{"compound": "LaIr2Ge2", "space_group": "P4/nmm", "system": "neutral Ge vacancy (5-fold site), 30-atom cell", "method": "HISS", "electronic density of states near the Fermi level (within about 0.4 eV) [states/eV per atom]": 0.393}
{"compound": "EuB6", "space_group": "Pm-3m", "method": "PBEsol", "electronic density of states near the Fermi level (within about 0.4 eV) [states/eV per atom]": 0.978, "spin polarization around the Fermi energy [%]": 95.22, "largest local spin magnetic moment μ_spin [μB]": 6.467}
{"compound": "V14MoIr", "space_group": "P4/mmm", "system": "neutral V vacancy (site 5 of 5), 32-atom cell", "method": "SOGGA", "electronic density of states near the Fermi level (within about 0.4 eV) [states/eV per atom]": 1.299}
{"compound": "LaCoC", "space_group": "P42/mmc", "method": "LDA+U", "remark": "doubtful: the k-mesh, or the interpolation on it, may be too coarse", "electronic density of states near the Fermi level (within about 0.4 eV) [states/eV per atom]": 0.730}
{"compound": "Ca2Ir4NiP3", "space_group": "P-4m2", "system": "copper incorporated on the iridium sublattice (site 3 of 3), site fraction 1/12", "method": "r2SCAN", "electronic density of states near the Fermi level (within about 0.4 eV) [states/eV per atom]": 0.481}
{"compound": "Y2TeSe", "space_group": "P63/mmc", "system": "neutral Te-on-Se antisite, 32-atom cell", "method": "r2SCAN", "electronic density of states near the Fermi level (within about 0.4 eV) [states/eV per atom]": 0.361}
{"compound": "La3Rh7Au2", "space_group": "C2/m", "method": "PBEsol", "electronic density of states near the Fermi level (within about 0.4 eV) [states/eV per atom]": 0.794}
{"compound": "La2NTe", "space_group": "Cccm", "system": "Br substituting for Te, 1 in 8", "method": "HSE06", "electronic density of states near the Fermi level (within about 0.4 eV) [states/eV per atom]": 0.431}
{"compound": "Sc4CuC2Sb", "space_group": "P-6m2", "method": "r2SCAN", "electronic density of states near the Fermi level (within about 0.4 eV) [states/eV per atom]": 0.471}
{"compound": "TiMn4Sn", "space_group": "F-43m", "system": "neutral Ti vacancy, 24-atom cell", "method": "PBEsol", "electronic density of states near the Fermi level (within about 0.4 eV) [states/eV per atom]": 1.320, "spin polarization around the Fermi energy [%]": 27.04, "total spin moment per cell [μB]": 9.244, "largest local spin magnetic moment μ_spin [μB]": 0.763}
{"compound": "Ta4InC3", "space_group": "P63/mmc", "system": "Ge substituting for C (site 1 of 2), 16.7% Ge", "method": "WC", "electronic density of states near the Fermi level (within about 0.4 eV) [states/eV per atom]": 0.406}
{"compound": "Y5Si3", "space_group": "P63/mcm", "method": "MGGAC", "electronic density of states near the Fermi level (within about 0.4 eV) [states/eV per atom]": 0.471}
{"compound": "TiAl3", "space_group": "I4/mmm", "system": "iron incorporated on the aluminum sublattice (site 2 of 5), 8.33% Fe doping", "method": "LDA", "electronic density of states near the Fermi level (within about 0.4 eV) [states/eV per atom]": 0.559, "spin polarization around the Fermi energy [%]": -9.30, "total spin moment per cell [μB]": 0.984, "largest local spin magnetic moment μ_spin [μB]": 1.134}
{"compound": "Hf3RhCoCuAl3", "space_group": "P-6", "method": "MS-PBEl", "electronic density of states near the Fermi level (within about 0.4 eV) [states/eV per atom]": 0.412}
{"compound": "Sc5Co4Ni", "space_group": "P4/mmm", "method": "r2SCAN", "electronic density of states near the Fermi level (within about 0.4 eV) [states/eV per atom]": 0.452, "spin polarization around the Fermi energy [%]": 6.58, "largest local spin magnetic moment μ_spin [μB]": 1.127}
{"compound": "HfZr2TiTe8", "space_group": "P2/m", "system": "antimony incorporated on the tellurium sublattice (next to 1 Ti and 2 Zr), site fraction 1/16", "method": "rVV10", "electronic density of states near the Fermi level (within about 0.4 eV) [states/eV per atom]": 0.404}
{"compound": "Y2Pt4Ga3Si", "space_group": "P-4m2", "method": "rMS-RPBEl", "electronic density of states near the Fermi level (within about 0.4 eV) [states/eV per atom]": 0.428}
{"compound": "Co2FeSi", "space_group": "Fm-3m", "system": "indium incorporated on the cobalt sublattice, site fraction 1/16", "method": "PBEsol", "electronic density of states near the Fermi level (within about 0.4 eV) [states/eV per atom]": 1.063, "spin polarization around the Fermi energy [%]": -65.88, "total spin moment per cell [μB]": 40.27, "largest local spin magnetic moment μ_spin [μB]": 2.708}
{"compound": "A15 Nb3Al", "system": "rhodium incorporated on the niobium sublattice, site fraction 1/24", "method": "r2SCAN+SOC", "electronic density of states near the Fermi level (within about 0.4 eV) [states/eV per atom]": 1.045}
{"compound": "CaNbBi2O8", "space_group": "Cmmm", "method": "PBEsol", "electronic density of states near the Fermi level (within about 0.4 eV) [states/eV per atom]": 0.164}
{"compound": "AuIn", "space_group": "P63/mmc", "method": "HSE06", "electronic density of states near the Fermi level (within about 0.4 eV) [states/eV per atom]": 0.357}
{"compound": "HfWTi2O8", "space_group": "C222", "method": "LDA", "electronic density of states near the Fermi level (within about 0.4 eV) [states/eV per atom]": 0.619, "spin polarization around the Fermi energy [%]": 31.37, "largest local spin magnetic moment μ_spin [μB]": 0.451}
{"compound": "Nb6C3N", "space_group": "R3", "method": "r2SCAN+D3(BJ)", "electronic density of states near the Fermi level (within about 0.4 eV) [states/eV per atom]": 0.420}
{"compound": "Mo5Ag2", "space_group": "I4/mmm", "method": "HSE12s", "remark": "doubtful: the cell's symmetry or starting geometry may have kept it from a lower structure", "electronic density of states near the Fermi level (within about 0.4 eV) [states/eV per atom]": 0.680}
{"compound": "TiAgCuAl9", "space_group": "P4mm", "system": "neutral silver antisite on the aluminum site (next to 8 Al and 4 Ti), periodic cell with 24 atoms", "method": "PBEsol", "electronic density of states near the Fermi level (within about 0.4 eV) [states/eV per atom]": 0.443}
{"compound": "SrCuGa2Al", "space_group": "I-4m2", "system": "silicon incorporated on the gallium sublattice, site fraction 1/10", "method": "PBEsol", "electronic density of states near the Fermi level (within about 0.4 eV) [states/eV per atom]": 0.341}
{"compound": "rock-salt CrN", "system": "lithium incorporated on the chromium sublattice, site fraction 1/16", "method": "SCAN+rVV10", "remark": "not the ground state", "electronic density of states near the Fermi level (within about 0.4 eV) [states/eV per atom]": 0.416, "spin polarization around the Fermi energy [%]": 85.35, "total spin moment per cell [μB]": 42.49, "largest local spin magnetic moment μ_spin [μB]": 2.746}
{"compound": "Y4GaAsS2", "space_group": "P2/m", "system": "neutral arsenic vacancy, periodic cell with 32 atoms", "method": "mTASK", "electronic density of states near the Fermi level (within about 0.4 eV) [states/eV per atom]": 0.235}
{"compound": "Y2SnN", "space_group": "P63/mmc", "method": "MS0", "electronic density of states near the Fermi level (within about 0.4 eV) [states/eV per atom]": 0.331}
{"compound": "V2ZnN", "space_group": "R-3m", "system": "neutral vanadium antisite on the zinc site, periodic cell with 28 atoms", "method": "LDA (VWN)", "electronic density of states near the Fermi level (within about 0.4 eV) [states/eV per atom]": 0.638}
{"compound": "Pt3Al", "space_group": "I4/mcm", "method": "LDA", "electronic density of states near the Fermi level (within about 0.4 eV) [states/eV per atom]": 0.510}
{"compound": "Zr2CoAl8", "space_group": "P4/mmm", "system": "neutral Zr interstitial, 33-atom cell", "method": "MS-PBEl", "electronic density of states near the Fermi level (within about 0.4 eV) [states/eV per atom]": 0.399}